First-principles data

Ruddlesden-Popper Sr₃Mo₂O₇; WC; D(E) averaged from about 0.4 eV below to about 0.4 eV above E_F 0.370 states/eV per atom
WSnS4 (space group Imma), -3% biaxial strain in the (001) plane; DFT-LDA; D(E) averaged from about 0.4 eV below to about 0.4 eV above E_F 0.394 states/eV per atom
As₃Ga₃N₄Sb₂ (space group P3m1); rVV10; D(E) averaged from about 0.4 eV below to about 0.4 eV above E_F 0.350 states/eV per atom
Cr₃SnO₈ (space group C2/m), at 9 GPa; RPBE; D(E) averaged from about 0.4 eV below to about 0.4 eV above E_F 0.283 states/eV per atom; spin polarization near the Fermi level 99.68 %; largest local spin magnetic moment μ_spin 1.980 μ_B
Nb2TaGeO8 (space group Pmm2), at 8 GPa; GGA-PBE; D(E) averaged from about 0.4 eV below to about 0.4 eV above E_F 0.378 states/eV per atom
Ge₃Ga₂Te₆ (space group R3m), +1% biaxial strain in the (0001) plane; rev-vdW-DF2; D(E) averaged from about 0.4 eV below to about 0.4 eV above E_F 0.330 states/eV per atom; strain energy E_s 1.251 meV per atom; mean in-plane normal stress in the tension-positive convention 0.789 GPa
Ta₄Ru₂C₃N₃ (space group P6̄2m), -1.5% biaxial strain in the (10-10) plane; GGA-PBEsol (remark: doubtful); D(E) averaged from about 0.4 eV below to about 0.4 eV above E_F 0.532 states/eV per atom
Ta2Nb5VN8 (space group P3m1); r²SCAN; D(E) averaged from about 0.4 eV below to about 0.4 eV above E_F 0.354 states/eV per atom
Pt₈Ge₃Si₅ (space group Pm); rSCAN; D(E) averaged from about 0.4 eV below to about 0.4 eV above E_F 0.252 states/eV per atom
TiTaNbAl₉ (space group Fmm2); WC; D(E) averaged from about 0.4 eV below to about 0.4 eV above E_F 0.269 states/eV per atom
Ru₂Cl₃Br₃ (space group Pm), +1% biaxial strain in the (001) plane, other dimensions held; PBE+D3(BJ) (remark: doubtful); D(E) averaged from about 0.4 eV below to about 0.4 eV above E_F 0.607 states/eV per atom
HfZrNbN3 (space group P3m1); SCAN; D(E) averaged from about 0.4 eV below to about 0.4 eV above E_F 0.339 states/eV per atom
HfTi₃N₂ (space group Pmn2₁), +1.2% biaxial strain in the (001) plane; GGA-PBEsol; D(E) averaged from about 0.4 eV below to about 0.4 eV above E_F 0.520 states/eV per atom; strain energy E_s 3.832 meV per atom; mean in-plane normal stress in the tension-positive convention 4.074 GPa
MoReS₃Se (space group Pm); DFT-LDA; D(E) averaged from about 0.4 eV below to about 0.4 eV above E_F 0.409 states/eV per atom
CuCdZn4O6 (space group R3); DFT-LDA (remark: doubtful); D(E) averaged from about 0.4 eV below to about 0.4 eV above E_F 0.321 states/eV per atom; spin polarization near the Fermi level -59.12 %
WMoSi₂C₄ (space group P3m1), P3m1 order with 10% unlike pairs; AM05; D(E) averaged from about 0.4 eV below to about 0.4 eV above E_F 0.371 states/eV per atom
Ni8GeSi7 (space group Pm), +4.5% uniaxial strain along [100]; r²SCAN; D(E) averaged from about 0.4 eV below to about 0.4 eV above E_F 0.288 states/eV per atom; axial stress under uniaxial loading (tensile positive) 4.995 GPa
Be₃Ti (space group R3̄m), +0.8% uniaxial strain along [11-20]; r²SCAN; D(E) averaged from about 0.4 eV below to about 0.4 eV above E_F 0.334 states/eV per atom; spin polarization near the Fermi level 0.56 %; largest local spin magnetic moment μ_spin 0.753 μ_B
spinel LiTi₂O₄ (space group Fd3̄m); GGA-PBEsol; D(E) averaged from about 0.4 eV below to about 0.4 eV above E_F 0.333 states/eV per atom
CrMo3N2 (space group C2/m); GGA-PBEsol; D(E) averaged from about 0.4 eV below to about 0.4 eV above E_F 0.658 states/eV per atom
Li2Pd3SC8 (space group R-3m); GGA-PBE; D(E) averaged from about 0.4 eV below to about 0.4 eV above E_F 0.568 states/eV per atom
Ag₃In₅Sn₃Sb (space group Amm2); r²SCAN; D(E) averaged from about 0.4 eV below to about 0.4 eV above E_F 0.402 states/eV per atom
Ni, no spin; GGA-PBEsol (remark: doubtful); D(E) averaged from about 0.4 eV below to about 0.4 eV above E_F 2.110 states/eV per atom
TaNSe (space group P2₁/c), +1.6% uniaxial strain along [010], other dimensions held; r²SCAN; D(E) averaged from about 0.4 eV below to about 0.4 eV above E_F 0.108 states/eV per atom
LiNb2O5 (space group Cmcm), on the lattice of LiV2O5; AM05; D(E) averaged from about 0.4 eV below to about 0.4 eV above E_F 0.243 states/eV per atom
ZrNbN2 (space group Fd-3m); GGA-PBE; D(E) averaged from about 0.4 eV below to about 0.4 eV above E_F 0.365 states/eV per atom
Zr₆CoAlSb (space group P6̄); GGA-PBEsol; D(E) averaged from about 0.4 eV below to about 0.4 eV above E_F 0.982 states/eV per atom
InB₇P₈ (space group Pmm2); GFN1-xTB (tight binding); D(E) averaged from about 0.4 eV below to about 0.4 eV above E_F 0.101 states/eV per atom
MnFeNi₂ (space group Pmmm), +2% biaxial strain in the (001) plane; GGA-PBE; D(E) averaged from about 0.4 eV below to about 0.4 eV above E_F 0.833 states/eV per atom; largest local spin magnetic moment μ_spin 3.360 μ_B
WFe2Al (space group I4/mmm); LAK; D(E) averaged from about 0.4 eV below to about 0.4 eV above E_F 0.495 states/eV per atom; largest local spin magnetic moment μ_spin 2.668 μ_B
Ge4Si5C5 (space group Cm), -3.6% uniaxial strain along [100], other dimensions held; r²SCAN; D(E) averaged from about 0.4 eV below to about 0.4 eV above E_F 0.090 states/eV per atom; strain energy E_s 15.93 meV per atom; axial stress under uniaxial loading (tensile positive) -10.59 GPa
Co₅Pd (space group Amm2), +3% biaxial strain in the (001) plane; SCAN; D(E) averaged from about 0.4 eV below to about 0.4 eV above E_F 0.856 states/eV per atom; spin polarization near the Fermi level -69.65 %; largest local spin magnetic moment μ_spin 1.972 μ_B